LaYGa₂O₆ in R32, no. 155, on the lattice of LaYAl2O6 | DFT (PBEsol) | mean nearest-neighbour distance 1.980 angstrom | average distance from the Ga site to its 6 nearest neighbors 1.913 angstrom
BaZrInSi₂ in Cmmm, no. 65 | PET-OMat-S (machine-learned potential) | VRH shear modulus G 16.18 GPa | VRH-averaged elastic modulus E 44.02 GPa | Poisson's ratio νH in the Hill approximation 0.361 | longitudinal wave velocity of the polycrystalline aggregate 3.723 km/s | polycrystalline transverse sound velocity 1.738 km/s | ΘD (elastic) 199.8 K
KLaHf₂O₆ in Pmm2, no. 25 | HSE06 hybrid DFT | calculated Eg 5.15 eV
Gd₃AuCu₂ in Fd3̄m, no. 227 | PBE+U | net spin moment 3.84 μB per atom
CoCl2 in P-3m1 | r2SCAN+rVV10 | net spin moment 1.00 μB per atom
tetragonal lead tetrafluorostannate | rev-vdW-DF2 | unit-cell edge length a 4.369 angstrom | length of lattice vector c 10.19 angstrom | ρ_calc 6.864 g/cm3 | mean nearest-neighbour distance 2.300 angstrom [observed: a = 4.226, c = 11.441 Å (tetragonal, 300 K, neutron diffraction), density 6.57 g/cm³ (tetragonal, X-ray density)]
Ti₂NiSi₆ in Immm, no. 71 | DFT (PBE) | mean density of states in a window of roughly ±0.2 eV centred on EF 0.590 states/eV per atom
Sc3AlO6 in Cm | DFT (PBEsol) | d_avg (Sc site to first-shell neighbours) 2.068 angstrom